Sb₂SeTe₂, free-standing 2D crystal, bilayer, one layer rotated by 180°, Te directly above Se; r²SCAN+D3(BJ) (remark: doubtful); electron affinity: 5.02 eV
Al2AsPS4Se4 (P2), 1 + 1 superlattice; PBE+D3(BJ); enthalpy of formation: -0.43 eV atom⁻¹